Task: estimate the LAK on r²SCAN geometries result for a Ga atom (bonded to 5 O; 3.89 Å from the defect) at an O vacancy (charge 0; the missing O was bonded to 3 Ga; nearest metals Ga at 1.2 Å, Ga at 1.9 Å, Ga at 2.5 Å, Ga at 3.3 Å and Ga at 3.4 Å) in non-crystalline Ga2O3 (remark: such values missed their lab check; a learned potential made the glass; includes a lasting rearrangement of the glass).
Answer: gallium-71 quadrupolar coupling C_Q -9.3 MHz

Q: What does HSE06 on r²SCAN geometries give for a Ga atom (bonded to 5 O at 1.89 to 1.95 Å) in low-density non-crystalline InGaZnO4 (mass density 5.53 g/cm³) (undefected host, quenched structure no. 7) (remark: such values missed their lab check; a learned potential made the glass)?
A: The gallium-71 quadrupolar coupling C_Q is 7.9 MHz.

Q: What does DFT (r2SCAN) give for a Ga atom (bonded to 5 O at 1.86 to 2.03 Å) in amorphous oxide with a metal composition of In:Ga:Zn = 2:1:1 (undefected host, quenched structure no. 4) (remark: such values missed their lab check; a learned potential made the glass)?
A: The gallium-71 quadrupolar coupling C_Q is -6.3 MHz and the asymmetry η_Q of the quadrupole coupling tensor is 0.45.

Task: estimate the r²SCAN with semicore states result for a Ga atom (bonded to 4 O at 1.78 to 1.90 Å) in amorphous oxide with a metal composition of In:Ga:Zn = 2:2:1 (undefected host, quenched structure no. 7) (remark: such values missed their lab check; a learned potential made the glass).
Answer: gallium-71 quadrupolar coupling C_Q -21.4 MHz

Q: What does LAK on r²SCAN geometries give for a Ga atom (bonded to 5 O; 3.45 Å from the defect) at an O vacancy (charge 0; the missing O was bonded to 1 In and 2 Ga; nearest metals Ga at 1.4 Å, In at 1.7 Å, Ga at 2.9 Å, Zn at 3.3 Å and Ga at 3.4 Å) in amorphous In-Ga-Zn oxide (In:Ga:Zn = 1:2:1) (remark: such values missed their lab check; a learned potential made the glass)?
A: The gallium-71 quadrupolar coupling C_Q is 9.3 MHz.

Q: What does LAK on r²SCAN geometries give for a Ga atom (bonded to 4 O; to 5 O without the defect; 3.83 Å from the defect) at interstitial H (charge -1; as a hydroxyl; nearest metals Zn at 2.3 Å, In at 2.5 Å, Zn at 2.5 Å, In at 2.6 Å and Ga at 2.7 Å) in amorphous oxide with a metal composition of In:Ga:Zn = 2:1:2 (remark: such values missed their lab check; a learned potential made the glass; it may ionize in a larger cell; metals trap two of the electrons, and in HSE06 such forms are almost never as stable as charge +1; includes a lasting rearrangement of the glass)?
A: The gallium-71 quadrupolar coupling C_Q is 18.7 MHz.

Task: estimate the r²SCAN with semicore states result for a Ga atom (bonded to 4 O at 1.83 to 1.86 Å) in amorphous oxide with a metal composition of In:Ga:Zn = 4:1:1 (undefected host, quenched structure no. 3) (remark: such values missed their lab check; a learned potential made the glass).
Answer: gallium-71 quadrupolar coupling C_Q -17.5 MHz

Task: estimate the r²SCAN with semicore states result for a Ga atom (bonded to 5 O at 1.85 to 2.08 Å) in amorphous indium gallium oxide with an atomic In:Ga ratio of 3:1 (undefected host, quenched structure no. 3) (remark: such values missed their lab check; a learned potential made the glass).
Answer: gallium-71 quadrupolar coupling C_Q -6.6 MHz

Task: estimate the LAK on r²SCAN geometries result for a Ga atom (bonded to 4 O; 3.17 Å from the defect) at interstitial H (charge -1; as a hydroxyl; nearest metals Zn at 2.5 Å, Zn at 2.5 Å, Zn at 2.5 Å, Zn at 2.6 Å and Zn at 3.1 Å) in amorphous oxide with a metal composition of In:Ga:Zn = 1:1:4 (remark: such values missed their lab check; a learned potential made the glass; metals trap two of the electrons, and in HSE06 such forms are almost never as stable as charge +1).
Answer: gallium-71 quadrupolar coupling C_Q -7.6 MHz

Q: What does DFT (r2SCAN) give for a Ga atom (bonded to 4 O at 1.84 to 1.90 Å) in amorphous In-Ga-Zn oxide (In:Ga:Zn = 3:1:1) (defect-free, quenched sample 2) (remark: such values missed their lab check; a learned potential made the glass)?
A: The gallium-71 quadrupolar coupling C_Q is -13.6 MHz and the asymmetry η_Q of the quadrupole coupling tensor is 0.51.

Q: What does LAK on r²SCAN geometries give for a Ga atom (bonded to 4 O at 1.77 to 1.88 Å) in amorphous oxide with a metal composition of In:Ga:Zn = 5:1:3 (undefected host, quenched structure no. 2) (remark: such values missed their lab check; a learned potential made the glass; the sign means little, as η is near 1)?
A: The gallium-71 quadrupolar coupling C_Q is -17.6 MHz.

Task: estimate the HSE06 on r²SCAN geometries result for a Ga atom (bonded to 4 O; 2.70 Å from the defect) at interstitial H (charge -1; as a hydroxyl; nearest metals Ga at 2.4 Å, Zn at 2.4 Å, Ga at 2.7 Å, Ga at 2.9 Å and Ga at 2.9 Å) in amorphous gallium zinc oxide with an atomic Ga:Zn ratio of 2:1 (remark: such values missed their lab check; a learned potential made the glass; metals trap two of the electrons, and in HSE06 such forms are almost never as stable as charge +1; includes a lasting rearrangement of the glass).
Answer: gallium-71 quadrupolar coupling C_Q -22.2 MHz

Q: What does HSE06 on r²SCAN geometries give for a Ga atom (bonded to 4 O at 1.86 to 1.88 Å) in amorphous oxide with a metal composition of In:Ga:Zn = 1:3:6 (undefected host, quenched structure no. 4) (remark: such values missed their lab check; a learned potential made the glass)?
A: The gallium-71 quadrupolar coupling C_Q is -8.6 MHz.

Task: estimate the DFT (r2SCAN) result for a Ga atom (bonded to 4 O; 3.53 Å from the defect) at interstitial H (charge -1; as H on metal; nearest metals Zn at 1.7 Å, Zn at 1.8 Å, Ga at 2.2 Å, Zn at 2.9 Å and Zn at 3.1 Å) in amorphous In-Ga-Zn oxide (In:Ga:Zn = 1:1:2) (remark: such values missed their lab check; a learned potential made the glass; usually not the lowest form at this charge; includes a lasting rearrangement of the glass).
Answer: gallium-71 quadrupolar coupling C_Q 23.1 MHz and asymmetry η_Q of the quadrupole coupling tensor 0.22